Calculated properties

wurtzite Zn0.67Mg0.33O with Ga on 4.17% of the cation sites and compensating vacancies on 2.08% of the cation sites, stress-free, one quasi-random Zn29Mg16Ga2O48 cell / PBEsol (remark: the same calculation in r2SCAN+rVV10 missed its lab check) / ε_∞,⊥: 4.04 / ε_∞,∥: 4.11
BaTiO3-based perovskite alloy with 1 Zn on the Ti sublattice and 2 La on the Ba sublattice per 8 formula units, most stable arrangement identified, unstressed, Cm (No. 8), pseudo-cubic frame a ≤ b ≤ c, mechanically clamped monodomain at 0 K / PBEsol (remark: the same calculation in r2SCAN+rVV10 missed its lab check; seems to include a switch that may be irreversible; the cell is polar, so this may be a frozen ferroelectric's response) / ε_r along a between E = −1 and +1 MV/cm: 188 / a-axis polarisation induced by a field of 1 MV/cm in the less polarisable sense: 11.44 μC/cm² / capacitive energy density at an a-axis electric field of 1 MV/cm with the stiffer polarity: 4.43 J/cm³ / a-axis polarisation induced by a field of 1 MV/cm in the more polarisable sense: 21.62 μC/cm² / capacitive energy density at an a-axis electric field of 1 MV/cm with the softer polarity: 5.13 J/cm³
TiBr4(g) + 2 SiHCl3(g) + 4 H2(g) → TiSi2(s) + 4 HBr(g) + 6 HCl(g) / CCSD(T) with measured sublimation enthalpies and rev-vdW-DF2's formation energy of the solid / reaction enthalpy at 298 K: 6.89 eV
cubic W (wolfram) [#229], C_i-O_i defect pair, 108-site supercell, pair separation 3.63 Å, 1 common host neighbor, C coordinated by 6 W and O by 4 W / PBEsol on rescaled r²SCAN geometries (remark: not checked against measurements; the interaction reaches far, so further shells and periodic images may matter) / binding energy of the complex (positive if association is favoured): 0.292 eV
amorphous gallium zinc oxide with an atomic Ga:Zn ratio of 5:1, O atom (bonded to 3 Ga at 1.83 to 1.88 Å), no defects, quench #7 / r2SCAN (remark: such values missed their lab check; a learned potential made the glass) / C_Q (e²qQ/h) of ¹⁷O: 5.80 MHz / asymmetry parameter η of the electric field gradient tensor: 0.18
Si-N bond-breaking step in wet etching of SiCN (modeled by the Si(OH)3-N(CH3)SiH3 cluster) by liquid water, associative reaction in pure water with 3 more waters included explicitly / ωB97M-V/C-PCM//B3LYP-D4 (remark: this method missed its lab check) / ΔG of the reactant complex vs. separated reactants (25 °C): 13.7 kJ mol⁻¹ / Gibbs free energy of the intermediate (adduct) relative to the separated reactants at 25 °C: 83.6 kJ mol⁻¹ / Gibbs free energy of TS2 (Si–N bond cleavage with 3 H transfers) relative to the separated reactants at 25 °C: 90.4 kJ mol⁻¹ / Gibbs free energy of the product complex relative to the separated reactants at 25 °C: -22.7 kJ mol⁻¹
non-crystalline InGaZnO4 formed by cooling at 270 kelvin per picosecond, In atom (bonded to 5 O; 2.68 Å from the defect) at two interstitial H from a split H2 (charge 0; as one H on metal and a hydroxyl; the metals nearest to either H are Zn at 1.7 Å, In at 2.1 Å, Zn at 2.5 Å, Zn at 2.5 Å and In at 2.7 Å) / HSE06 on r²SCAN geometries (remark: such values missed their lab check, which had only other elements; a learned potential made the glass; the sign means little, as η is near 1) / ¹¹⁵In quadrupole coupling C_Q (eQV_zz/h): -381 MHz
4H-carborundum, defect pair of a vanadium dopant on a Si site and the H interstitial, 4H polytype, charge 0, spin 1, on the quasi-cubic site of Si, about Cs symmetry, nucleus: Si with 4 C at 1.84 to 1.89 Å, 3.12 Å from the atom with the most spin, mean of 2 alike / PBEsol on HSE06 geometries (remark: the isotropic part lacks core polarization) / ²⁹Si isotropic hyperfine coupling constant: -6.61 MHz / A_dip(²⁹Si) (A∥ = A_iso + 2A_dip): -0.59 MHz
individual platinum atom adsorbed on the (111) surface of iridium under an equibiaxial compressive strain of 1.5% / RPBE (remark: not checked against measurements) / adatom migration barrier for hopping in the most favorable direction: 0.250 eV
amorphous gallium zinc oxide with an atomic Ga:Zn ratio of 1:1, O atom (neighbours Ga at 1.80 Å (which has 4 O), Ga at 1.89 Å (5 O), Zn at 1.99 Å (5 O); 2.7 Å from the defect) at interstitial H (charge -1; as H on metal; nearest metals Ga at 1.6 Å, Ga at 2.5 Å, Zn at 2.7 Å, Ga at 2.8 Å and Zn at 3.0 Å) / r2SCAN (remark: such values missed their lab check; a learned potential made the glass; usually not the lowest form at this charge; includes a lasting rearrangement of the glass) / C_Q (e²qQ/h) of ¹⁷O: 4.09 MHz / asymmetry parameter η of the electric field gradient tensor: 0.72
m-hafnium(IV) oxide, Se dopant on an O site (Se_O), charge +1, spin 1/2, on the O site with 3 Hf at a mean 2.08 Å, about C1 symmetry, nucleus: Hf with 6 O at 2.04 to 2.27 Å and 1 Se at 2.52 Å, 2.52 Å from the atom with the most spin / HSE06 (remark: this charge is never the stable one) / net spin within the atom's Voronoi cell: 0.028 electrons / N_s↑ − N_s↓ in the atom's PAW sphere: 0.001 electrons / l = 1 component of the spin population in the atom's PAW sphere: 0.002 electrons / d-orbital spin population in the atom's PAW sphere: 0.017 electrons
amorphous In-Zn oxide (In:Zn = 1:2), Zn atom (bonded to 4 O; 2.41 Å from the defect) at an O vacancy holding two H (charge +2; as one H on metal and a hydroxyl; the missing O was bonded to 2 In and 2 Zn; nearest metals In at 2.1 Å, Zn at 2.1 Å, Zn at 2.4 Å, In at 2.8 Å and Zn at 3.0 Å) / r2SCAN (remark: such values missed their lab check; a learned potential made the glass; the sign means little, as η is near 1) / electric quadrupole interaction constant C_Q(⁶⁷Zn): -20.4 MHz / asymmetry parameter η of the electric field gradient tensor: 0.94
an O vacancy near the interface of amorphous Al2O3 on SnO(001), 6.0 Å into the amorphous Al2O3 from interface 1, total charge +1, reaction: H in the O vacancy → the vacancy + H on a nearby anion / HSE06+D3(BJ) (remark: one path at one site in one model; not checked against measurements) / forward energy barrier: 2.62 eV / reverse barrier: 0.29 eV / reaction energy, ΔE: 2.34 eV
unsaturated bond on a C atom bonded to three Si atoms, close to the interface of SiO2 on the polar faces of 4H-SiC, model 3, 0.8 Å into the 4H-SiC from interface 2, the C face, (000-1), of 4H-SiC against SiO2, total charge +1, reaction: C-H + H on an anion → bare C + H2 / r²SCAN + harmonic transition-state theory (remark: one path at one site in one model; only H's modes are counted; no tunnelling; the same calculation in HSE06 missed its lab check) / forward H/D kinetic isotope effect at 125 °C: 6.3 / forward H/D kinetic isotope effect at 400 °C: 2.7
cubic MgO (magnesium monoxide) [#225], Li–vacancy complex (Li_Mg–V_Mg), net charge 0, spin state S = 1/2, defect symmetry ~C2v / PBEsol on HSE06 geometries / net spin magnetization summed over all Li sites: 0.01 electrons / net spin magnetization summed over all Mg sites: 0.00 electrons / net spin magnetization summed over all O sites: 0.99 electrons
cubic Si (elemental silicon) [#227], Mo dopant on the Si lattice site at the Shockley partial with 30° between its line and Burgers vector, Burgers vector 1/6⟨112⟩, line along ⟨110⟩, glide plane (111), core structure: glide set, with its core atoms paired along the line, one defect per 15.4 Å of line / r2SCAN (remark: not checked against measurements) / +1/0 charge-state transition energy at the dislocation core, referenced to the bulk valence band edge: 0.25 eV / 0/-1 charge-state transition energy at the dislocation core, referenced to the bulk valence band edge: 0.48 eV
a bilayer of PtSSe (S-Pt-Se from the bottom) sliding from AbC AcB to AbC BaC stacking, sites lettered from the bottom, anions in capitals / optB86b-vdW (remark: not checked against measurements; sensitive to the choice of valence shells) / E_bind in the AbC BaC configuration: 24.88 meV/Å^2 / barrier height for sliding out of AbC BaC stacking: 33.39 meV per unit cell / sliding barrier per area out of AbC BaC stacking: 2.935 meV/Å^2 / barrier height for sliding out of AbC AcB stacking: 21.99 meV per unit cell / τ_max for interlayer sliding out of AbC BaC stacking: 675 MPa
TiAl3 [I4/mmm], I trapped at a vacancy of Al, the lowest of the inequivalent Al sites, I next to 4 Ti and 8 Al / PBEsol on rescaled r²SCAN geometries (remark: not checked against measurements; the lowest interstitial has a host atom off its site, which may take a high barrier to reach; a lower, broken-up form of the interstitial isn't counted; includes the vacancy's move to another kind of site) / vacancy trapping energy of interstitial iodine neglecting zero-point energy (positive when trapping is favorable): 5.48 eV / vacancy trap binding energy for the iodine interstitial (attraction positive, r2SCAN ZPVE included): 5.48 eV
vapor-phase ligand metathesis of ScBr3 with SiF4 giving ScBr2F and SiBrF3 / transition-state theory with Eckart tunneling on PBE0-D3(BJ)//ωB97X-D3(BJ) (remark: not checked against measurements; part of the path wasn't followed, so the barrier may be higher) / log10 of the high-pressure-limit rate constant (cm³ molecule⁻¹ s⁻¹) at 100 °C: -15.9 / log10 of the high-pressure-limit rate constant (cm³ molecule⁻¹ s⁻¹) at 200 °C: -15.6 / log10 of the high-pressure-limit rate constant (cm³ molecule⁻¹ s⁻¹) at 300 °C: -15.3 / log10 of the high-pressure-limit rate constant (cm³ molecule⁻¹ s⁻¹) at 400 °C: -15.1
[Ta(C2O4)3(H2O)2]- (solvent: water), dodecahedral, singlet, ligand bound by 6 carboxyl O; ligand, in any protonation state: oxalate / B3LYP-D4/C-PCM with no outer waters / largest harmonic wavenumber: 3797 cm^-1
amorphous oxide with a metal composition of In:Ga:Zn = 3:1:1, O atom (bonded to 3 In; to 3 In and 1 Ga without the defect; 2.58 Å from the defect) at an O vacancy (charge +2; the missing O was bonded to 4 In; nearest metals In at 2.2 Å, In at 2.6 Å, In at 2.7 Å, In at 3.1 Å and In at 3.6 Å) / r2SCAN (remark: not checked against measurements; a learned potential made the glass; without the cell's charged background, about 0.2 eV higher per unit of positive charge; with the core hole its sign may differ) / ΔE_B(O 1s, initial state) with respect to the pristine-film O average: -0.56 eV / initial-state O 1s core-level shift (CLS) from the same atom's binding energy in the pristine structure: -0.62 eV
β-Si3N4(10-10) with 4.5 NH2 and 4.5 NH per nm², after replacing 1.5 NH2 per nm² by Br, reaction NH2(surface) + HBr(g) → Br(surface) + NH3(g), periodic surface cell, 1.32 nm² in area / r²SCAN+rVV10 (remark: not checked against measurements) / mean ΔE_rxn from zero up to this coverage: -0.17 eV / mean reaction energy between 0.8 nm⁻² and this coverage: -0.10 eV
reaction Sc(Me-amd)Cp2* → Sc(CH3NC(CH3)NCH2)Cp2* + H* on Al/Sc-terminated Al3Sc(111) precovered with 6.9 CH3 per nm², 2.03 nm² cell, Me-amd: N,N'-dimethylacetamidinate / r²SCAN+rVV10//rev-vdW-DF2 (remark: the same calculation in rev-vdW-DF2 missed its lab check on clean surfaces' barriers; it binds differently on the clean surface) / coverage-induced shift of the transition-state energy from its clean-surface value, both relative to the gas phase: 1.10 eV
hydroxylated α-Al2O3(1-102), with 4.1 terminal OH and 4.1 bridging OH per nm², etch step *Al + *OH + HCl(g) → *Al-Cl + H2O(g) (HCl turning OH into H2O), 1.22 nm² cell / rev-vdW-DF2//r²SCAN+rVV10 (remark: not checked against measurements) / reaction energy from separated reactants to separated products: 0.01 eV / net energy change from separated reactants to separated products at the best site located: -0.31 eV / E(adsorbed products) − E(separated reactants): -1.47 eV